Simulation summary

harmonic transition-state theory on rev-vdW-DF2 gives the elementary step RhCl(CO)* → RhCl* + CO* on Rh(111) at an I precoverage of 4.0 nm⁻² (1.01 nm² surface supercell) (remark: this method missed its lab check on clean surfaces' barriers; the barrier may be too high, as the path starts above the reactants' lowest state; the saddle has no imaginary mode on a rigid slab) a lg(k_fwd/s⁻¹) at 200 °C of 5.7, a lg(k_fwd/s⁻¹) at 300 °C of 6.9, a lg(k_fwd/s⁻¹) at 400 °C of 7.7 and a log₁₀(k_−1/s⁻¹), reverse step, per site with θ = 1 for each reacting adsorbate, T = 300 °C of 8.1.
harmonic transition-state theory on r2SCAN+rVV10//rev-vdW-DF2 gives breakdown of CCHCH₂CC already adsorbed on iridium (111) into CCH₂CHC* and adsorbed C (remark: the same calculation in rev-vdW-DF2 missed its lab check on barriers) a lg(k_fwd/s⁻¹) at 200 °C of -0.7, a lg(k_fwd/s⁻¹) at 300 °C of 1.7, a lg(k_fwd/s⁻¹) at 400 °C of 3.3 and a log₁₀(k_−1/s⁻¹), reverse step, per site with θ = 1 for each reacting adsorbate, T = 300 °C of -1.4.
harmonic transition-state theory on optB88-vdW//rev-vdW-DF2 predicts that the reaction SiH2* → SiH* + H* on Si-terminated Mo5Si3(110) (remark: the same calculation in rev-vdW-DF2 missed its lab check on barriers) has a lg(k_fwd/s⁻¹) at 200 °C of 8.8, a lg(k_fwd/s⁻¹) at 300 °C of 9.4, a lg(k_fwd/s⁻¹) at 400 °C of 9.9 and a log₁₀(k_−1/s⁻¹), reverse step, per site with θ = 1 for each reacting adsorbate, T = 300 °C of 7.5.
harmonic transition-state theory on optB88-vdW//rev-vdW-DF2 gives surface decomposition of SiH₃N(CH₃)₂* to SiH₂N(CH₃)₂* + H* on the Si termination of NiSi₂(111) (remark: the same calculation in rev-vdW-DF2 missed its lab check on barriers) a lg(k_fwd/s⁻¹) at 200 °C of 8.9, a lg(k_fwd/s⁻¹) at 300 °C of 9.4, a lg(k_fwd/s⁻¹) at 400 °C of 9.7, a log₁₀(k_−1/s⁻¹), reverse step, per site with θ = 1 for each reacting adsorbate, T = 300 °C of 6.0 and a log10 of the reactive uptake coefficient per gas-surface collision at T = 300 °C of -1.0.
harmonic transition-state theory on rev-vdW-DF2 predicts that the dissociation of adsorbed SiH₂F into adsorbed SiH₂ and F on Si/Ti-terminated C54 TiSi₂(131) (a < b < c setting) (remark: this method missed its lab check on barriers) has a lg(k_fwd/s⁻¹) at 200 °C of 12.2, a lg(k_fwd/s⁻¹) at 300 °C of 12.3, a lg(k_fwd/s⁻¹) at 400 °C of 12.4 and a log₁₀(k_−1/s⁻¹), reverse step, per site with θ = 1 for each reacting adsorbate, T = 300 °C of 6.6.
harmonic transition-state theory on r2SCAN+rVV10//rev-vdW-DF2 predicts that the reaction CH3N(C)CHCH2* → CH3N(C)CHCH* + H* on Al/Co-terminated CoAl(110) (remark: the same calculation in rev-vdW-DF2 missed its lab check on barriers; the energy of spin polarization is rev-vdW-DF2's; the program warned about an electronic state; the slab's lower magnetic state isn't used) has a lg(k_fwd/s⁻¹) at 200 °C of 10.1, a lg(k_fwd/s⁻¹) at 300 °C of 10.5, a lg(k_fwd/s⁻¹) at 400 °C of 10.8 and a log₁₀(k_−1/s⁻¹), reverse step, per site with θ = 1 for each reacting adsorbate, T = 300 °C of -0.1.
harmonic transition-state theory on rev-vdW-DF2 predicts that the decomposition of chemisorbed or physisorbed AlCl₃F to surface-bound AlCl₂F and Cl on Al/Ir-terminated IrAl(110) (remark: this method missed its lab check on barriers) has a lg(k_fwd/s⁻¹) at 200 °C of 8.1, a lg(k_fwd/s⁻¹) at 300 °C of 8.9, a lg(k_fwd/s⁻¹) at 400 °C of 9.5 and a log₁₀(k_−1/s⁻¹), reverse step, per site with θ = 1 for each reacting adsorbate, T = 300 °C of 4.5.
harmonic transition-state theory on rev-vdW-DF2 predicts that the decomposition of chemisorbed or physisorbed HfHCl to surface-bound HfCl and H on Hf/N-terminated HfN(100) (remark: this method missed its lab check on barriers) has a lg(k_fwd/s⁻¹) at 200 °C of -1.3, a lg(k_fwd/s⁻¹) at 300 °C of 1.3 and a lg(k_fwd/s⁻¹) at 400 °C of 3.1.
harmonic transition-state theory on rev-vdW-DF2 predicts that the reaction CH3* → CH2* + H* on Mo/N-terminated β-Mo2N(001) (remark: this method missed its lab check on barriers) has a lg(k_fwd/s⁻¹) at 200 °C of 7.4, a lg(k_fwd/s⁻¹) at 300 °C of 8.4, a lg(k_fwd/s⁻¹) at 400 °C of 9.1 and a log₁₀(k_−1/s⁻¹), reverse step, per site with θ = 1 for each reacting adsorbate, T = 300 °C of 4.9.
harmonic transition-state theory on r2SCAN+rVV10//rev-vdW-DF2 gives the reaction Ru(cymene)(chd)* + O* → Ru(cyclo[CH2CHCHCHCHCH])(cymene)* + OH* on Ru(10-15) (chd: 1,3-cyclohexadiene, cymene: p-cymene) (remark: the same calculation in rev-vdW-DF2 missed its lab check on barriers; the barrier may be far too high, as the path may not begin at the reactant's lowest pose) a base-10 logarithm of the per-site forward rate constant in s⁻¹ at 200 °C and unit coverages of -0.3, a base-10 logarithm of the per-site forward rate constant in s⁻¹ at 300 °C and unit coverages of 2.0, a base-10 logarithm of the per-site forward rate constant in s⁻¹ at 400 °C and unit coverages of 3.6 and a log₁₀(k_−1/s⁻¹), reverse step, per site with θ = 1 for each reacting adsorbate, T = 300 °C of -0.2.
harmonic transition-state theory on RPBE//rev-vdW-DF2 predicts that the bond scission of adsorbed CHOH that gives HCO* and H* on nickel (111) has a lg(k_fwd/s⁻¹) at 200 °C of 6.7, a lg(k_fwd/s⁻¹) at 300 °C of 7.9, a lg(k_fwd/s⁻¹) at 400 °C of 8.7 and a log₁₀(k_−1/s⁻¹), reverse step, per site with θ = 1 for each reacting adsorbate, T = 300 °C of 3.9.
harmonic transition-state theory on rev-vdW-DF2 predicts that WO₂(C₂H₄)Cl* → WO₂Cl* + C₂H₄* on W(110) (remark: this method missed its lab check on barriers) has a lg(k_fwd/s⁻¹) at 200 °C of 4.0, a lg(k_fwd/s⁻¹) at 300 °C of 5.7, a lg(k_fwd/s⁻¹) at 400 °C of 6.8 and a log₁₀(k_−1/s⁻¹), reverse step, per site with θ = 1 for each reacting adsorbate, T = 300 °C of 2.1.
harmonic transition-state theory on rev-vdW-DF2 predicts that the reaction Mo((CH3)3CN)2(N(CH3)2)2* → Mo(CH3C(CH2)(CH3)N)((CH3)3CN)(N(CH3)2)2* + H* on Mo(110) precovered with 3.4 C2H5 per nm² (1.75 nm² surface supercell) (remark: this method missed its lab check on clean surfaces' barriers; the layer rearranges into a higher form than its reference, and a lower one may exist; may be too fast, as any rise to the separated fragments isn't counted) has a lg(k_fwd/s⁻¹) at 200 °C of 6.6, a lg(k_fwd/s⁻¹) at 300 °C of 7.7, a lg(k_fwd/s⁻¹) at 400 °C of 8.4 and a base-10 logarithm of the reaction probability per incident gas molecule at 300 °C, if not blocked by the layer of 0.0.
harmonic transition-state theory on optB88-vdW//rev-vdW-DF2 predicts that dissociation of adsorbed SiHF₃ into SiHF₂* and F* on Si-terminated t-MoSi₂(112) (tetragonal) (remark: the same calculation in rev-vdW-DF2 missed its lab check on barriers) has a lg(k_fwd/s⁻¹) at 200 °C of 2.8, a lg(k_fwd/s⁻¹) at 300 °C of 4.3, a lg(k_fwd/s⁻¹) at 400 °C of 5.4, a log₁₀(k_−1/s⁻¹), reverse step, per site with θ = 1 for each reacting adsorbate, T = 300 °C of -2.2 and a log10 of the reactive uptake coefficient per gas-surface collision at T = 300 °C of -8.5.
harmonic transition-state theory on rev-vdW-DF2 predicts that the reaction Ta(N(CH3)2)3N* → Ta(N(CH3)2)2N* + N(CH3)2* on N-terminated ε-TaN(10-11) (remark: this method missed its lab check on barriers) has a lg(k_fwd/s⁻¹) at 200 °C of 8.6, a lg(k_fwd/s⁻¹) at 300 °C of 9.1, a lg(k_fwd/s⁻¹) at 400 °C of 9.5 and a log₁₀(k_−1/s⁻¹), reverse step, per site with θ = 1 for each reacting adsorbate, T = 300 °C of 0.5.
harmonic transition-state theory on optB88-vdW//rev-vdW-DF2 predicts that the reaction Co(cyclo[CCHCHCHCH])* → Co* + cyclo[CCHCHCHCH]* on Si-terminated CoSi2(111) (remark: the same calculation in rev-vdW-DF2 missed its lab check on barriers; no saddle was found on the path) has a lg(k_fwd/s⁻¹) at 200 °C of 4.9, a lg(k_fwd/s⁻¹) at 300 °C of 6.6, a lg(k_fwd/s⁻¹) at 400 °C of 7.8 and a log₁₀(k_−1/s⁻¹), reverse step, per site with θ = 1 for each reacting adsorbate, T = 300 °C of 9.4.
harmonic transition-state theory on optB88-vdW//rev-vdW-DF2 predicts that the formation of Al(N(CH₃)₂)3Cl* and ScCl₂* from Al(N(CH₃)₂)3* and ScCl₃* on the Al/Sc termination of Al₃Sc(111) (remark: the same calculation in rev-vdW-DF2 missed its lab check on barriers) has a base-10 logarithm of the per-site forward rate constant in s⁻¹ at 200 °C and unit coverages of -1.6, a base-10 logarithm of the per-site forward rate constant in s⁻¹ at 300 °C and unit coverages of 0.8, a base-10 logarithm of the per-site forward rate constant in s⁻¹ at 400 °C and unit coverages of 2.5 and a log₁₀(k_−1/s⁻¹), reverse step, per site with θ = 1 for each reacting adsorbate, T = 300 °C of 9.2.
harmonic transition-state theory on r2SCAN+rVV10//rev-vdW-DF2 gives the surface reaction AlH(CH₃)₂Br(ads) + TaBr₄(ads) → Ta(CH₃)Br₄(ads) + AlH(CH₃)Br(ads) on Al-terminated Al₃Ta(110) (remark: the same calculation in rev-vdW-DF2 missed its lab check on barriers; a lower path, on which other bonds change too, may exist; only an estimate, as no saddle converged) a base-10 logarithm of the per-site forward rate constant in s⁻¹ at 200 °C and unit coverages of -9.9, a base-10 logarithm of the per-site forward rate constant in s⁻¹ at 300 °C and unit coverages of -6.2, a base-10 logarithm of the per-site forward rate constant in s⁻¹ at 400 °C and unit coverages of -3.6 and a log₁₀(k_−1/s⁻¹), reverse step, per site with θ = 1 for each reacting adsorbate, T = 300 °C of -2.7.
harmonic transition-state theory on rev-vdW-DF2 gives the elementary step AlF* → Al* + F* on Al/Rh-terminated RhAl(110) (remark: this method missed its lab check on barriers) a lg(k_fwd/s⁻¹) at 200 °C of -4.0, a lg(k_fwd/s⁻¹) at 300 °C of -1.1, a lg(k_fwd/s⁻¹) at 400 °C of 0.9, a log₁₀(k_−1/s⁻¹), reverse step, per site with θ = 1 for each reacting adsorbate, T = 300 °C of 11.0 and a log10 of the reactive uptake coefficient per gas-surface collision at T = 300 °C of 0.0.
harmonic transition-state theory on rev-vdW-DF2 gives the reaction CH3CH* → CH2CH* + H* on Ni/Si-terminated NiSi(010) (axes b < a < c) (remark: this method missed its lab check on barriers; the barrier may be too low, as DFT didn't follow the whole path) a lg(k_fwd/s⁻¹) at 200 °C of 2.0, a lg(k_fwd/s⁻¹) at 300 °C of 3.8, a lg(k_fwd/s⁻¹) at 400 °C of 5.0 and a log₁₀(k_−1/s⁻¹), reverse step, per site with θ = 1 for each reacting adsorbate, T = 300 °C of 4.3.
harmonic transition-state theory on r2SCAN+rVV10//rev-vdW-DF2 predicts that the reaction CH2CH* → CH2* + CH* on Si-terminated MnP-type RhSi(011) (axes b < a < c) (remark: the same calculation in rev-vdW-DF2 missed its lab check on barriers) has a lg(k_fwd/s⁻¹) at 200 °C of -4.9, a lg(k_fwd/s⁻¹) at 300 °C of -2.0, a lg(k_fwd/s⁻¹) at 400 °C of 0.0 and a log₁₀(k_−1/s⁻¹), reverse step, per site with θ = 1 for each reacting adsorbate, T = 300 °C of 5.8.
harmonic transition-state theory on RPBE//rev-vdW-DF2 gives the reaction AlClI3* → AlClI2* + I* on Al-terminated γ-TiAl(110) (remark: a bond is so stretched that an adsorbate may be little more than its pieces; only an estimate, as no saddle converged) a lg(k_fwd/s⁻¹) at 200 °C of 12.1, a lg(k_fwd/s⁻¹) at 300 °C of 12.1 and a lg(k_fwd/s⁻¹) at 400 °C of 12.2.
harmonic transition-state theory on rev-vdW-DF2 predicts that CHNH* decomposition to CH* + NH* on an Ni-terminated δ-Ni₂Si(100) slab with axes labelled so that b < a < c (remark: this method missed its lab check on barriers) has a lg(k_fwd/s⁻¹) at 200 °C of -1.5, a lg(k_fwd/s⁻¹) at 300 °C of 1.1, a lg(k_fwd/s⁻¹) at 400 °C of 2.9 and a log₁₀(k_−1/s⁻¹), reverse step, per site with θ = 1 for each reacting adsorbate, T = 300 °C of 4.9.
harmonic transition-state theory on optB88-vdW//rev-vdW-DF2 predicts that the reaction SiCl3N(CH3)2* → SiCl2N(CH3)2* + Cl* on Si-terminated TiSi(210) (axes b < c < a) (remark: the same calculation in rev-vdW-DF2 missed its lab check on barriers) has a lg(k_fwd/s⁻¹) at 200 °C of 7.6, a lg(k_fwd/s⁻¹) at 300 °C of 8.3, a lg(k_fwd/s⁻¹) at 400 °C of 8.7, a log₁₀(k_−1/s⁻¹), reverse step, per site with θ = 1 for each reacting adsorbate, T = 300 °C of -3.8 and a log10 of the reactive uptake coefficient per gas-surface collision at T = 300 °C of -0.9.
harmonic transition-state theory on rev-vdW-DF2 predicts that the dissociation of cyclo[C(CH₂CH₃)CH₂CH₂CH₂CH₂]* into cyclo[C(CH₂CH₃)CH₂CH₂CH₂CH]* and H* on the Si-terminated IrSi(011) surface (axes b < a < c) (remark: this method missed its lab check on barriers) has a lg(k_fwd/s⁻¹) at 200 °C of 3.9, a lg(k_fwd/s⁻¹) at 300 °C of 5.5, a lg(k_fwd/s⁻¹) at 400 °C of 6.7 and a log₁₀(k_−1/s⁻¹), reverse step, per site with θ = 1 for each reacting adsorbate, T = 300 °C of 7.9.
harmonic transition-state theory on rev-vdW-DF2 predicts that the bond scission of adsorbed CH₃N(C)CHCN(CH)CH₃ that gives CH₃N(C)CHCN(C)CH₃* and H* on cobalt (0001) (remark: this method missed its lab check on barriers) has a lg(k_fwd/s⁻¹) at 200 °C of 11.6, a lg(k_fwd/s⁻¹) at 300 °C of 11.9, a lg(k_fwd/s⁻¹) at 400 °C of 12.2 and a log₁₀(k_−1/s⁻¹), reverse step, per site with θ = 1 for each reacting adsorbate, T = 300 °C of 8.3.
harmonic transition-state theory on r2SCAN+rVV10//rev-vdW-DF2 gives surface decomposition of CH₃C(C)CH₃* to CH₃C(C)CH₂* + H* on the Al termination of Al₃Ti(110) (remark: the same calculation in rev-vdW-DF2 missed its lab check on barriers) a lg(k_fwd/s⁻¹) at 200 °C of 1.1, a lg(k_fwd/s⁻¹) at 300 °C of 3.2, a lg(k_fwd/s⁻¹) at 400 °C of 4.7 and a log₁₀(k_−1/s⁻¹), reverse step, per site with θ = 1 for each reacting adsorbate, T = 300 °C of 5.7.
harmonic transition-state theory on rev-vdW-DF2 predicts that surface decomposition of MoOI₃* to MoI₃* + O* on the Si termination of Mo₃Si(110) (remark: this method missed its lab check on barriers) has a lg(k_fwd/s⁻¹) at 200 °C of 5.4, a lg(k_fwd/s⁻¹) at 300 °C of 6.8, a lg(k_fwd/s⁻¹) at 400 °C of 7.8 and a log₁₀(k_−1/s⁻¹), reverse step, per site with θ = 1 for each reacting adsorbate, T = 300 °C of 5.3.
harmonic transition-state theory on RPBE//rev-vdW-DF2 gives Al(N(CH₃)₂)_ads → Al_ads + N(CH₃)₂_ads on RuAl(100) (Al termination) a lg(k_fwd/s⁻¹) at 200 °C of 4.9, a lg(k_fwd/s⁻¹) at 300 °C of 6.4, a lg(k_fwd/s⁻¹) at 400 °C of 7.4 and a log₁₀(k_−1/s⁻¹), reverse step, per site with θ = 1 for each reacting adsorbate, T = 300 °C of 8.9.
harmonic transition-state theory on RPBE//rev-vdW-DF2 predicts that the reaction Al(CH3)3* → Al(CH3)2* + CH3* on Al-terminated θ-CuAl2(001) precovered with 15.7 Al per nm² (1.46 nm² surface supercell) (remark: the surface itself rearranges; an adsorbed state may be short-lived) has a lg(k_fwd/s⁻¹) at 200 °C of 13.0, a lg(k_fwd/s⁻¹) at 300 °C of 13.1 and a lg(k_fwd/s⁻¹) at 400 °C of 13.1.
harmonic transition-state theory on r2SCAN+rVV10//rev-vdW-DF2 predicts that the reaction NbH2(Cp)* → NbH(Cp)* + H* on Si-terminated NbSi2(10-12) (remark: the same calculation in rev-vdW-DF2 missed its lab check on barriers; the surface itself rearranges) has a lg(k_fwd/s⁻¹) at 200 °C of 12.0, a lg(k_fwd/s⁻¹) at 300 °C of 12.2 and a lg(k_fwd/s⁻¹) at 400 °C of 12.4.
harmonic transition-state theory on optB88-vdW//rev-vdW-DF2 predicts that the reaction SiCH3* → CH3* + Si* on Si-terminated ZrSi2(021) (axes c < a < b) (remark: the same calculation in rev-vdW-DF2 missed its lab check on barriers) has a lg(k_fwd/s⁻¹) at 200 °C of -5.0, a lg(k_fwd/s⁻¹) at 300 °C of -2.0, a lg(k_fwd/s⁻¹) at 400 °C of 0.1 and a log₁₀(k_−1/s⁻¹), reverse step, per site with θ = 1 for each reacting adsorbate, T = 300 °C of -3.7.